Calculated properties

α-cristobalite SiO2(101) with 4.9 single silanols per nm², band of the Si-O stretch of OH bonded to Si (mixed with the bend of OH bonded to Si; motion of the slab's own bonds; 10 modes per cell) at the reacting site before the step O-H* + MoOCl4 → O-MoOCl3* + HCl, 1.6 nm² cell by rev-vdW-DF2 (remark: such values missed their lab check in r2SCAN+rVV10) -> intensity-weighted band centre (harmonic) 901 1/cm